Simulation summary

formula; space group; case; theory; remark; result
(10-11) BaGa2Ge2 surface; P-3m1; 10.0 Å thick film; LDA; doubtful: it includes the strain energy of another functional's geometry; E_surf 0.52 J m⁻²
SrAs2Se3S; P1; -; r²SCAN; -; bulk modulus K 21 GPa
Nb2Mo3N5; P-6m2; substitutional C on the N site (site 3 of 3), 1 out of 20; PBEsol; -; substitution energy E_sub 0.07 eV
tetragonal CsSnBr3; -; -; MACE-MPA-0 (machine-learned potential); -; volume 40.5 Å^3/atom
W2B; I4/mcm; -; HSEsol; -; density of electronic states g(E) within roughly 0.4 eV on either side of the Fermi level 0.415 states/eV per atom
FeCo2InN; P4/mmm; O substituting for N, 1 in 6; r²SCAN; doubtful; substitution energy E_sub -0.35 eV
Y2PdGa; P4/mmm; substitutional Al on the Ga site, 1 out of 8; PBEsol; -; substitution energy E_sub 0.44 eV
Sr4STe2Se; Cmmm; -; r²SCAN; -; volume 33.7 Å^3/atom
Mg3NbCo8; P3m1; neutral antisite Nb on the Co sublattice (site 4 of 4), relative to the pure elements, supercell of 36 atoms; r²SCAN+rVV10; doubtful: it includes the strain energy of another functional's geometry; formation enthalpy 0.76 eV
Sc6ZnCd4Si; Amm2; -; r²SCAN+D3(BJ); -; volume 20.1 Å^3/atom
(100) AgZn2BO4 surface; I-42m; 9.5 Å thick film; r²SCAN; -; "avg. NN distance r_NN 1.703 Å; film thickness (nucleus to nucleus) 8.759 Å; minimum nearest-neighbour distance 1.431 Å"
(11-20) Ti4GaGeN2 surface; P-6m2; 6.0 Å thick film; vdW-DF3-opt1; -; electron work function 3.78 eV
Cu3AlIn2Se6; C2; -; HSE06+D3(BJ); -; calculated band gap 1.17 eV
Bi3Te4; C2/m; -; LDA; -; density of electronic states g(E) within roughly 0.4 eV on either side of the Fermi level 0.430 states/eV per atom
Y2Rh3Sn5; P2_1; -; r²SCAN+D3(BJ); -; density of electronic states g(E) within roughly 0.4 eV on either side of the Fermi level 0.404 states/eV per atom
La5Sn3I; P63/mcm; Te substituting for I, 1 in 4; PET-MAD-S 1.6 (machine-learned potential); -; substitution energy E_sub -0.53 eV
Nb2In; P2_1/m; -; HSE06; -; volume 18.9 Å^3/atom
Sr2PdAuIn4; Amm2; -; r²SCAN; -; density of electronic states g(E) within roughly 0.2 eV on either side of the Fermi level 0.382 states/eV per atom
La6RhZn2; P-62m; neutral Zn self-interstitial, relative to the pure elements, supercell of 27 atoms; PBEsol; -; formation enthalpy -0.40 eV
(110) Mg4Rh5Ge surface; P4/mmm; 8.6 Å thick film; PBEsol; -; E_surf 1.66 J m⁻²
RuAl6Si2; P-62m; -; PBEsol; -; enthalpy of formation -0.21 eV/atom
(100) CoNiCu surface; P4/nmm; 3.7 Å thick film; PBEsol; -; E_surf 2.51 J m⁻²
NpO2F2; R-3m; sheet, 1 layer; rVV10; doubtful: the gap is so narrow that the bands may be inverted; hole conductivity effective mass (directional harmonic mean) 7.500 m₀
Pt2Ag3; -; (110)-oriented film, film thickness ~9 Å, {210}-oriented with respect to the parent cubic axes, Li in place of the outermost Ag; r²SCAN; -; electron work function 4.18 eV
Be2H4BNO3F2; R3; -; HSE06+D3; -; "a-axis length 4.431 Å; unit-cell parameter c 19.19 Å"
CaTiO3; Imma; substitutional As on the O site (4-fold site), 1 out of 24; PBEsol; -; substitution energy E_sub 8.35 eV
TiMo3S4Se2Te2; Cm; -; r²SCAN+D3(BJ); -; "D_calc 5.875 g/cm³; avg. NN distance r_NN 2.470 Å; a-axis length 11.58 Å; unit-cell parameter b 6.694 Å; unit-cell parameter c 7.374 Å; β angle of the conventional unit cell 119.8 degrees"
NiPSe3; R-3; isolated sheet, 2-layer; HSE06+D3; not the ground state; energy of cleavage 0.24 J m⁻²
Au3Cu12Zn10Ag2; C2/m; closely spaced dopants; PBEsol; doubtful; "density of electronic states g(E) within roughly 0.4 eV on either side of the Fermi level 0.313 states/eV per atom; energy of the pair relative to the two isolated defects 0.052 eV"
Zn4SeTe3; P-43m; substitutional Sb on the Zn site, 1 out of 16; r²SCAN; -; "a-axis length 6.054 Å; average bond length at the dopant site (4 nearest neighbors) 2.973 Å; ΔV/V (per-atom volumes) 2.504 %"
ScZrP2; P4/mmm; As substituting for P (next to 2 Sc and 4 Zr), 1 in 16; r²SCAN+SOC; -; density of electronic states g(E) within roughly 0.4 eV on either side of the Fermi level 0.316 states/eV per atom
BaIr2Sn2; Cmme; -; optB88-vdW; -; density of electronic states g(E) within roughly 0.4 eV on either side of the Fermi level 0.606 states/eV per atom